First-principles data

HSE06 hybrid DFT gives Al on Zr's site next to N on O's site in monoclinic ZrO2 [P21/c] (charge -1, spin 1/2, on the O site with 3 Zr at a mean 2.09 Å, about C1 symmetry, nucleus: Zr with 6 O at 2.04 to 2.29 Å and 1 N at 2.20 Å, 2.2 Å from the atom with the most spin) (remark: this charge is never the stable one) an e²qQ/h (⁹¹Zr) of -23.3 MHz, a η_EFG of 0.76, a site spin magnetisation (Voronoi-cell integration) of 0.001 electrons, a local s-channel spin population (PAW-sphere projection) of -0.003 electrons, an integrated d spin density inside the atomic PAW sphere of -0.003 electrons and a f-electron spin density integrated over the atomic PAW sphere of 0.001 electrons.
r2SCAN on HSE06 geometries gives chromium substituting for hafnium in Hf1 O4 Zr1 [Pc, No. 7] (polar orthorhombic phase, Hf and Zr in alternate (001) planes, charge +1, spin 1/2, about C1 symmetry, nucleus: Zr with 7 O at 2.03 to 2.30 Å, 3.33 Å from the atom with the most spin) (remark: not checked against measurements; may be spin-contaminated) an e²qQ/h (⁹¹Zr) of -30.7 MHz.